Simulation summary

r2SCAN+rVV10 with HSE06 band edges gives a Fm-3m Al(110)/Pnma NdRhO3(001) stack (remark: this method failed a lab check: a barrier's change between two metals on one substrate; 4f levels left out) a Schottky barrier Φ_n of 0.952 eV and a Schottky barrier Φ_p of 1.31 eV.
r²SCAN gives Sc6In2N (Fm-3m) a relative mass increase Δm/m_0 for the first Mg uptake step of 18.9 %.
r2SCAN+rVV10 predicts that C2/m Ga2O3(100) deposited on P42/mnm ZnF2(101) has a W_sep of 0.900 J/m2, a minimum interfacial distance of 1.93 Å and an interface dipole potential of -0.194 eV.
G0W0 with spin-orbit coupling predicts that diamond-cubic Ge (Fd-3m) has a computed E_g of 0.7 eV.